amorphous In-Zn oxide (In:Zn = 1:5), O atom (bonded to 4 Zn; 3.77 Å from the defect) at interstitial H (charge +1; as a hydroxyl; nearest metals Zn at 2.4 Å, Zn at 2.5 Å, Zn at 2.5 Å, Zn at 2.6 Å and In at 2.7 Å)
functional: LAK on r²SCAN geometries
remark: such values missed their lab check; a learned potential made the glass
¹⁷O C_Q: 1.21 MHz

amorphous ternary oxide containing indium and gallium in a mole ratio of 1 to 5, O atom (bonded to 3 Ga; 3.93 Å from the defect) at interstitial H (charge -1; as H on metal; nearest metals Ga at 1.6 Å, Ga at 1.9 Å, Ga at 2.6 Å, Ga at 2.9 Å and Ga at 3.0 Å)
functional: HSE06 on r²SCAN geometries
remark: such values missed their lab check; a learned potential made the glass; usually not the lowest form at this charge
¹⁷O C_Q: 5.87 MHz

amorphous ternary oxide containing indium and gallium in a mole ratio of 1 to 2, O atom (bonded to 1 In and 2 Ga; 3.15 Å from the defect) at an O vacancy (charge +2; the missing O was bonded to 1 In and 2 Ga; nearest metals In at 2.1 Å, Ga at 2.2 Å, Ga at 2.4 Å, Ga at 3.0 Å and Ga at 3.7 Å)
functional: LAK on r²SCAN geometries
remark: such values missed their lab check; a learned potential made the glass; includes a lasting rearrangement of the glass
¹⁷O C_Q: 4.58 MHz

amorphous Ga-Zn oxide (Ga:Zn = 1:1), O atom (bonded to 2 Ga and 1 Zn; 2.45 Å from the defect) at interstitial H (charge -1; as a hydroxyl; nearest metals Zn at 2.4 Å, Ga at 2.4 Å, Zn at 2.4 Å, Zn at 2.6 Å and Ga at 3.2 Å)
functional: HSE06 on r²SCAN geometries
remark: such values missed their lab check; a learned potential made the glass; metals trap two of the electrons; includes a lasting rearrangement of the glass
¹⁷O C_Q: -4.53 MHz

amorphous InGaZnO_x (In/Ga/Zn molar ratio 4/1/1), O atom (bonded to 3 In and 1 Zn; 2.95 Å from the defect) at interstitial H (charge +1; as a hydroxyl; nearest metals In at 2.5 Å, In at 2.6 Å, In at 2.6 Å, In at 2.7 Å and Ga at 2.8 Å)
functional: LAK on r²SCAN geometries
remark: such values missed their lab check; a learned potential made the glass
¹⁷O C_Q: -0.44 MHz

amorphous Ga2O3, O atom (bonded to 3 Ga; 2.52 Å from the defect) at interstitial H (charge -1; as H on metal; nearest metals Ga at 1.6 Å, Ga at 2.3 Å, Ga at 3.0 Å, Ga at 3.1 Å and Ga at 3.2 Å)
functional: LAK on r²SCAN geometries
remark: such values missed their lab check; a learned potential made the glass; usually not the lowest form at this charge
¹⁷O C_Q: 5.87 MHz

amorphous InGaZnO_x (In/Ga/Zn molar ratio 2/1/3), O atom (bonded to 1 In and 3 Zn; 2.74 Å from the defect) at interstitial H (charge -1; as H on metal; nearest metals Ga at 1.6 Å, In at 1.9 Å, Zn at 2.7 Å, Zn at 3.0 Å and Ga at 3.2 Å)
functional: r2SCAN
remark: such values missed their lab check; a learned potential made the glass; usually not the lowest form at this charge
¹⁷O C_Q: 2.20 MHz
electric-field-gradient (EFG) asymmetry η: 0.77

amorphous InGaZnO_x (In/Ga/Zn molar ratio 3/2/1), O atom (bonded to 1 In and 2 Ga; 2.59 Å from the defect) at an O vacancy (charge 0; the missing O was bonded to 3 In and 1 Ga; nearest metals In at 1.9 Å, In at 2.1 Å, In at 2.4 Å, Ga at 2.4 Å and Ga at 3.7 Å)
functional: HSE06 on r²SCAN geometries
remark: such values missed their lab check; a learned potential made the glass; it may ionize in a larger cell
¹⁷O C_Q: 5.15 MHz

amorphous ternary oxide containing indium and zinc in a mole ratio of 2 to 1, O atom (bonded to 3 In and 1 Zn; 3.29 Å from the defect) at an O vacancy with one H 2.8 Å away (charge -1; as H on metal; the missing O was bonded to 3 In; the metals nearest to the vacant site are In at 1.4 Å, Zn at 2.0 Å, Zn at 2.4 Å, In at 2.5 Å and Zn at 3.2 Å)
functional: r2SCAN
remark: such values missed their lab check; a learned potential made the glass; the structure isn't a minimum in HSE06; it may ionize in a larger cell; metals trap two of the electrons, and in HSE06 such forms are almost never as stable as charge +1
¹⁷O C_Q: -2.51 MHz
electric-field-gradient (EFG) asymmetry η: 0.68

amorphous ternary oxide containing indium and gallium in a mole ratio of 2 to 1, O atom (bonded to 2 In and 1 Ga at 1.87 to 2.14 Å) (the lower in coupling of 2 such), defect-free quenched configuration #8
functional: r2SCAN
remark: such values missed their lab check; a learned potential made the glass
¹⁷O C_Q: 3.37 MHz
electric-field-gradient (EFG) asymmetry η: 0.69

amorphous InGaZnO_x (In/Ga/Zn molar ratio 5/1/3), O atom (of a hydroxyl; neighbours Zn at 1.98 Å (which has 4 O), In at 2.23 Å (6 O); H at 0.980 Å; 0.98 Å from the defect) at interstitial H (charge -1; as a hydroxyl; nearest metals Zn at 2.4 Å, Zn at 2.5 Å, In at 2.7 Å, In at 3.0 Å and Zn at 3.1 Å)
functional: LAK on r²SCAN geometries
remark: such values missed their lab check; a learned potential made the glass; it may ionize in a larger cell; metals trap two of the electrons, and in HSE06 such forms are almost never as stable as charge +1
¹⁷O C_Q: -6.22 MHz
electric-field-gradient (EFG) asymmetry η: 0.22

amorphous Ga-Zn oxide (Ga:Zn = 5:1), O atom (bonded to 3 Ga; 3.59 Å from the defect) at interstitial H (charge +1; as a hydroxyl; nearest metals Ga at 2.3 Å, Ga at 2.8 Å, Ga at 2.9 Å, Zn at 2.9 Å and Ga at 3.1 Å)
functional: HSE06 on r²SCAN geometries
remark: such values missed their lab check; a learned potential made the glass
¹⁷O C_Q: 4.99 MHz

amorphous In-Ga-Zn oxide (In:Ga:Zn = 2:3:1), O atom (bonded to 2 In and 1 Ga; 2.77 Å from the defect) at an O vacancy (charge 0; the missing O was bonded to 1 In, 1 Ga and 2 Zn; nearest metals Ga at 1.3 Å, Zn at 1.8 Å, Zn at 1.9 Å, In at 2.4 Å and In at 3.3 Å)
functional: r2SCAN
remark: such values missed their lab check; a learned potential made the glass
¹⁷O C_Q: 5.54 MHz
electric-field-gradient (EFG) asymmetry η: 0.17

amorphous In-Ga-Zn oxide (In:Ga:Zn = 3:1:2), O atom (of a hydroxyl; neighbours Zn at 2.11 Å (which has 4 O), In at 2.17 Å (5 O), In at 2.34 Å (6 O); H at 0.980 Å; 0.98 Å from the defect) at interstitial H (charge +1; as a hydroxyl; nearest metals Zn at 2.4 Å, In at 2.5 Å, Zn at 2.7 Å, In at 2.8 Å and Ga at 2.8 Å)
functional: HSE06 on r²SCAN geometries
remark: such values missed their lab check; a learned potential made the glass
¹⁷O C_Q: -5.52 MHz
electric-field-gradient (EFG) asymmetry η: 0.73

amorphous ternary oxide containing indium and gallium in a mole ratio of 1 to 1, O atom (bonded to 3 Ga at 1.86 to 2.02 Å), defect-free quenched configuration #5
functional: HSE06 on r²SCAN geometries
remark: such values missed their lab check; a learned potential made the glass
¹⁷O C_Q: 4.77 MHz

a-InGaZnO4 (cooling rate 3 K/ps), O atom (bonded to 2 In and 1 Ga at 1.86 to 2.31 Å), defect-free quenched configuration #6
functional: HSE06 on r²SCAN geometries
remark: such values missed their lab check; a learned potential made the glass
¹⁷O C_Q: -3.02 MHz